DFT (r2SCAN) run on SrAl₄O₇ (space group No. 15) finished: m_e* (DOS) = 0.44 mₑ, effective density of states for electrons at T = 300 K = 7.2e+18 cm^-3, splitting between the lowest and second-lowest conduction bands = 2.40 eV, hole eff. mass = 2.1 mₑ, density of states effective mass of holes = 6.6 mₑ, effective density of states at the valence band edge at 300 K = 4.2e+20 cm^-3
r²SCAN+U+rVV10 run on NaLiMoBr₆ (space group No. 163) finished: m_e* (DOS) = 0.51 mₑ, effective density of states for electrons at T = 300 K = 9.2e+18 cm^-3, gap to the next-higher conduction band in the same spin channel = 0.14 eV, energy offset to the CBM of the other spin channel = 1.89 eV, hole eff. mass = 1.8 mₑ, density of states effective mass of holes = 2.3 mₑ
DFT (r2SCAN) run on TlY₂PuO₈ (space group No. 65) finished: m_e* (DOS) = 17 mₑ, effective density of states for electrons at T = 300 K = 1.8e+21 cm^-3, gap to the next-higher conduction band in the same spin channel = 0.02 eV, hole eff. mass = 1.5 mₑ, density of states effective mass of holes = 1.5 mₑ, effective density of states at the valence band edge at 300 K = 4.6e+19 cm^-3
DFT (r2SCAN) run on Ag₂BAsS₄ (space group No. 31) finished: m_e* (DOS) = 2.1 mₑ, effective density of states for electrons at T = 300 K = 7.4e+19 cm^-3, splitting between the lowest and second-lowest conduction bands = 0.06 eV, hole eff. mass = 0.97 mₑ, density of states effective mass of holes = 2.6 mₑ, effective density of states at the valence band edge at 300 K = 1e+20 cm^-3
r²SCAN+rVV10 run on TlSbSe₂ (space group No. 11) finished: m_e* (DOS) = 0.34 mₑ, effective density of states for electrons at T = 300 K = 5e+18 cm^-3, splitting between the lowest and second-lowest conduction bands = 0.45 eV, hole eff. mass = 0.35 mₑ, density of states effective mass of holes = 0.68 mₑ, effective density of states at the valence band edge at 300 K = 1.4e+19 cm^-3
r²SCAN+rVV10 run on C₁₇H₁₀Br₂O₄S (space group No. 2) finished: m_e* (DOS) = 8.4 mₑ, effective density of states for electrons at T = 300 K = 6.1e+20 cm^-3, splitting between the lowest and second-lowest conduction bands = 0.01 eV, hole eff. mass = 21 mₑ, density of states effective mass of holes = 14 mₑ, effective density of states at the valence band edge at 300 K = 1.3e+21 cm^-3
DFT (r2SCAN) run on Na₂Pb(SeO₄)₂ (space group No. 166) finished: m_e* (DOS) = 0.70 mₑ, effective density of states for electrons at T = 300 K = 1.5e+19 cm^-3, splitting between the lowest and second-lowest conduction bands = 0.52 eV, hole eff. mass = 2.3 mₑ, density of states effective mass of holes = 9.1 mₑ, effective density of states at the valence band edge at 300 K = 6.9e+20 cm^-3
r²SCAN+rVV10 run on Cs3Nd2ErSe6 (space group C2/m) finished: m_e* (DOS) = 1.2 mₑ, effective density of states for electrons at T = 300 K = 3.3e+19 cm^-3, splitting between the lowest and second-lowest conduction bands = 0.47 eV, hole eff. mass = 0.81 mₑ, density of states effective mass of holes = 1.5 mₑ, effective density of states at the valence band edge at 300 K = 4.6e+19 cm^-3
DFT (r2SCAN) run on Rb₂SrOs₂O₇ (space group No. 139) finished: m_e* (DOS) = 4.3 mₑ, effective density of states for electrons at T = 300 K = 2.2e+20 cm^-3, gap to the next-higher conduction band in the same spin channel = 0.00 eV, hole eff. mass = 3.2 mₑ, density of states effective mass of holes = 7.0 mₑ, effective density of states at the valence band edge at 300 K = 4.7e+20 cm^-3
DFT (r2SCAN) run on KTl2F7 (space group Cmmm) finished: m_e* (DOS) = 0.45 mₑ, effective density of states for electrons at T = 300 K = 7.5e+18 cm^-3, splitting between the lowest and second-lowest conduction bands = 2.53 eV, hole eff. mass = 7.3 mₑ, density of states effective mass of holes = 20 mₑ, effective density of states at the valence band edge at 300 K = 2.3e+21 cm^-3
r²SCAN+U run on K₄FeO₄ (space group No. 2) finished: m_e* (DOS) = 16 mₑ, effective density of states for electrons at T = 300 K = 1.6e+21 cm^-3, gap to the next-higher conduction band in the same spin channel = 0.02 eV, hole eff. mass = 8.2 mₑ, density of states effective mass of holes = 12 mₑ, effective density of states at the valence band edge at 300 K = 1e+21 cm^-3
r²SCAN+U run on Fe₂ZrF₈ (space group No. 12) finished: m_e* (DOS) = 3.4 mₑ, effective density of states for electrons at T = 300 K = 1.6e+20 cm^-3, gap to the next-higher conduction band in the same spin channel = 0.17 eV, density of states effective mass of holes = 27 mₑ, effective density of states at the valence band edge at 300 K = 3.5e+21 cm^-3, spacing between the uppermost valence band and the next one of like spin = 0.10 eV